DFT results

With SCAN+rVV10, we obtain for ZrNbCO (P4/mmm, tetragonal) a formation energy per atom of -1.61 eV per atom.

With HSE06, we obtain for Na₂LaBiS₄ (P2/m, monoclinic) a theoretical E_gap of 2.57 eV.

Calculations on MgGa2SiSb4 (I-42m) with LDA (remark: doubtful: it includes the strain energy of another functional's geometry) yield a formation energy per atom of -0.06 eV per atom.

Calculations on Ga5PAs4 (I-4) with PBEsol (remark: doubtful) yield a low-frequency dielectric constant of 15.2.

With optPBE-vdW, we obtain for Mg₂ZrS₃O (Cm, monoclinic) a formation energy per atom of -1.94 eV per atom.

Calculations on CuIn₂SbSe₂ (I4̄m2, tetragonal) (in the CuIn₂AsSe₂ lattice) with HSE06 yield a theoretical E_gap of 0.43 eV.

With PBEsol, we obtain for Ti2MoAlC2 (P63mc) a volume of 12.1 A^3/atom.

Calculations on TaNi₆Sn (P4/mmm, tetragonal) with HISS yield a DOS within ~0.2 eV of EF of 0.387 states/eV per atom.

Calculations on RhAg (Pm3̄m, cubic) with MACE-MPA-0 (machine-learned potential) yield a volume of 16.3 A^3/atom.

Calculations on Cd₂Si₂P₃As (C2, monoclinic) with PBEsol yield a volume of 21.6 A^3/atom.

With r2SCAN+D3(BJ), we obtain for Sn3TeSe8 (R-3m) (remark: without LO-TO splitting) a maximum zone-center phonon frequency (no LO-TO splitting) of 249 cm^-1.

Calculations on YPdMgGe₂ (I4̄m2, tetragonal) with r²SCAN yield a volume of 18.8 A^3/atom.

With PBEsol, we obtain for TiWSi (P4/nmm) (remark: without LO-TO splitting) a maximum zone-center phonon frequency (no LO-TO splitting) of 397 cm^-1.

With PET-OMat-S (machine-learned potential), we obtain for Sm2ZnIn (P4/mmm) a lowest ω_opt(Γ) (< 0 if imaginary) of 74.92 cm^-1.

With r2SCAN+D3(BJ), we obtain for MgCu2Ga (P4/mmm) (+2.4% shear strain between [100] and [001]) a DOS within ~0.2 eV of EF of 0.235 states/eV per atom, an average Fermi velocity of 11.31 10⁵ m/s, a total energy per atom referenced to zero strain of 1.839 meV per atom and a τ_shear of 1.806 GPa.

Calculations on ZrVC (Cmmm, orthorhombic) with PBEsol yield a volume of 13.6 A^3/atom.